Calculated properties

Within PET-OMat-S (machine-learned potential), a neutral vacant chlorine site (5-fold site) in Suzuki-type Na6MnCl8 (30-atom simulation cell, with respect to the elemental phases) is found to have a formation energy of 4.02 eV.
A neutral vacant molybdenum site in NbMoSe3Te (P3m1, trigonal) (24-atom simulation cell, with respect to the elemental phases) was studied in rev-vdW-DF2, where its formation energy equals 4.86 eV.
Within DFT-PBE, a neutral vacant germanium site (site 5 of 11) in Ge11Si (P3m1, trigonal) (48-atom supercell, Si-rich conditions) (remark: doubtful) is found to have a formation energy of 2.11 eV.
Neutral antisite zinc on the tin sublattice in ZnSnP2 (zinc tin diphosphide) (P-4m2, tetragonal) (32-atom simulation cell, with respect to the elemental phases) was studied in PBEsol+D3(BJ) (remark: doubtful: it includes the strain energy of another functional's geometry), where its formation energy equals 1.60 eV.